- 4H-SiC, Cd substituting for Si, 4H polytype, charge -1, spin 1/2, on the hexagonal site of Si, about C1 symmetry, nucleus: Si with 4 C at 1.84 to 1.89 Å, 1.84 Å from the atom with the most spin, mean of 2 alike: DFT-HSE06 (remark: the isotropic part lacks core polarization) A<sub>iso</sub>(²⁹Si) 23.3 MHz, anisotropic ²⁹Si hyperfine constant b (A∥ = a + 2b) -0.28 MHz